{"formula": "bismuth indium sulfide (Bi₃In₃S₈)", "sg": "R3̄m, no. 166", "xc": "r2SCAN+rVV10", "remark": "has imaginary modes; without LO-TO splitting", "ω_max(Γ) [cm⁻¹]": 284}
{"formula": "C15 Co₂Yb", "xc": "r²SCAN", "remark": "without LO-TO splitting", "ω_max(Γ) [cm⁻¹]": 260}
{"formula": "Mn-Fe-Co compound MnFe₂Co₃", "sg": "P4/mmm, no. 123", "xc": "r²SCAN", "remark": "without LO-TO splitting", "ω_max(Γ) [cm⁻¹]": 325}
{"formula": "KFeH4P4O14", "sg": "P-1", "xc": "r2SCAN+U+rVV10", "remark": "without LO-TO splitting", "ω_max(Γ) [cm⁻¹]": 2920}
{"formula": "manganese cobalt antimonide (MnCoSb)", "sg": "Fm3̄m, no. 225", "xc": "r²SCAN", "remark": "without LO-TO splitting", "ω_max(Γ) [cm⁻¹]": 282}
{"formula": "lanthanum zinc germanide (La₂Zn₆Ge₃)", "sg": "P6̄2m, no. 189", "xc": "r²SCAN", "remark": "without LO-TO splitting", "ω_max(Γ) [cm⁻¹]": 243}
{"formula": "Rb₃BS₃", "sg": "P2₁/c, no. 14", "xc": "r2SCAN+rVV10", "remark": "without LO-TO splitting", "ω_max(Γ) [cm⁻¹]": 818}
{"formula": "rubidium copper tantalum telluride (RbCu₂TaTe₄)", "sg": "Ama2, no. 40", "xc": "r2SCAN+rVV10", "remark": "without LO-TO splitting", "ω_max(Γ) [cm⁻¹]": 231}
{"formula": "ordered PbZr₀.₈Ti₀.₂O₃", "sg": "Cm, no. 8", "xc": "r²SCAN", "remark": "without LO-TO splitting", "ω_max(Γ) [cm⁻¹]": 736}
{"formula": "Bi", "sg": "C2/m, no. 12", "xc": "r2SCAN+rVV10", "remark": "has imaginary modes; without LO-TO splitting", "ω_max(Γ) [cm⁻¹]": 78, "observed": "Bi (rhombohedral, R-3m): highest zone-centre phonon 100 cm⁻¹ (inelastic neutron scattering)"}
{"formula": "YTi2TaO8", "sg": "C2/m", "xc": "r²SCAN", "remark": "has imaginary modes; without LO-TO splitting", "ω_max(Γ) [cm⁻¹]": 844}
{"formula": "ZnAg₂SiTe₄", "sg": "I4̄, no. 82", "xc": "r2SCAN+rVV10", "remark": "without LO-TO splitting", "ω_max(Γ) [cm⁻¹]": 339}